Calculated properties

We ran r2SCAN+rVV10 on IrO3F [P21/c] (remark: the magnetic order is undecided) and found that its highest magnetic moment on any atom is 0.51 Bohr magnetons, its saturation magnetization is 0.17 T, its absolute spin polarisation at the Fermi level is 26 % and its magnetic energy difference ΔE = E_other − EFM (lowest-energy other order) is -1 meV per magnetic atom.
We ran r2SCAN meta-GGA on In7V4Se14 [P3] (remark: the magnetic order is undecided) and found that its highest magnetic moment on any atom is 1.50 Bohr magnetons, its saturation magnetization is 0.08 T, its absolute spin polarisation at the Fermi level is 81 % and its magnetic energy difference ΔE = E_other − EFM (lowest-energy other order) is 0.0 meV per magnetic atom.
When Tl2NiGeO5 [P1] is calculated with r2SCAN+U (remark: the magnetic order is undecided), the highest magnetic moment on any atom is 1.71 Bohr magnetons, the saturation magnetization is 0.05 T, the absolute spin polarisation at the Fermi level is 68 % and the magnetic energy difference ΔE = E_other − EFM (lowest-energy other order) is -1 meV per magnetic atom.
When ZnNi2ZrO5 [P21/c] is calculated with r2SCAN+U, the highest magnetic moment on any atom is 1.67 Bohr magnetons, the saturation magnetization is 0.00 T and the magnetic energy difference ΔE = E_other − EFM (lowest-energy other order) is -73 meV per magnetic atom.
When NaCoC [Cmce] is calculated with r2SCAN meta-GGA, the highest magnetic moment on any atom is 0.55 Bohr magnetons, the saturation magnetization is 0.00 T, the absolute spin polarisation at the Fermi level is 0.00 % and the magnetic energy difference ΔE = E_other − EFM (lowest-energy other order) is -21.3 meV per magnetic atom.
We ran r2SCAN+rVV10 on Sm2PdGeRu2O12 [P312] (remark: 4f moments left out) and found that its highest magnetic moment on any atom is 1.56 Bohr magnetons, its saturation magnetization is 0.00 T and its magnetic energy difference ΔE = E_other − EFM (lowest-energy other order) is -16 meV per magnetic atom.
We ran r2SCAN+U on Ca2MnVO4 [P2/m] and found that its highest magnetic moment on any atom is 4.26 Bohr magnetons, its saturation magnetization is 0.00 T and its magnetic energy difference ΔE = E_other − EFM (lowest-energy other order) is -66.8 meV per magnetic atom.
When Hf2Ni5N [Pmma] is calculated with r2SCAN meta-GGA, the highest magnetic moment on any atom is 0.53 Bohr magnetons, the saturation magnetization is 0.00 T, the absolute spin polarisation at the Fermi level is 0.00 % and the magnetic energy difference ΔE = E_other − EFM (lowest-energy other order) is -6 meV per magnetic atom.
We ran HSE06 hybrid DFT on Ba2La4Al3Ti2WO18 [P-3] and found that its highest magnetic moment on any atom is 1.09 Bohr magnetons, its saturation magnetization is 0.00 T and its magnetic energy difference ΔE = E_other − EFM (lowest-energy other order) is -111 meV per magnetic atom.
We ran r2SCAN+U on Ag4Fe2Mo3O14 [R3m] and found that its highest magnetic moment on any atom is 3.85 Bohr magnetons, its saturation magnetization is 0.00 T and its magnetic energy difference ΔE = E_other − EFM (lowest-energy other order) is -195 meV per magnetic atom.
We ran r2SCAN meta-GGA on MnAl2VTeSe4 [Pm] and found that its highest magnetic moment on any atom is 4.31 Bohr magnetons, its saturation magnetization is 0.00 T and its magnetic energy difference ΔE = E_other − EFM (lowest-energy other order) is -73 meV per magnetic atom.
When La3Si3Sb [C2/m] is calculated with r2SCAN meta-GGA (remark: the magnetic order is undecided), the highest magnetic moment on any atom is 0.15 Bohr magnetons, the saturation magnetization is 0.02 T, the absolute spin polarisation at the Fermi level is 10 % and the magnetic energy difference ΔE = E_other − EFM (lowest-energy other order) is 0.0 meV per magnetic atom.
When Gd3Nb4O3 [C2/m] is calculated with r2SCAN meta-GGA (remark: the magnetic order is undecided), the highest magnetic moment on any atom is 7.61 Bohr magnetons, the saturation magnetization is 0.00 T, the absolute spin polarisation at the Fermi level is 0.00 % and the magnetic energy difference ΔE = E_other − EFM (lowest-energy other order) is -4 meV per magnetic atom.
We ran r2SCAN+rVV10 on RuNb2O7 [P21/c] and found that its highest magnetic moment on any atom is 0.94 Bohr magnetons, its saturation magnetization is 0.00 T, its absolute spin polarisation at the Fermi level is 0.00 % and its magnetic energy difference ΔE = E_other − EFM (lowest-energy other order) is -86 meV per magnetic atom.
When PbCu2O3 [C2/c] is calculated with r2SCAN+U, the highest magnetic moment on any atom is 0.65 Bohr magnetons, the saturation magnetization is 0.00 T and the magnetic energy difference ΔE = E_other − EFM (lowest-energy other order) is -10.2 meV per magnetic atom.
When Ni2MoSe5 [P3m1] is calculated with r2SCAN+rVV10 (remark: the magnetic order is undecided), the highest magnetic moment on any atom is 0.41 Bohr magnetons, the saturation magnetization is 0.02 T, the absolute spin polarisation at the Fermi level is 27 % and the magnetic energy difference ΔE = E_other − EFM (lowest-energy other order) is 0.0 meV per magnetic atom.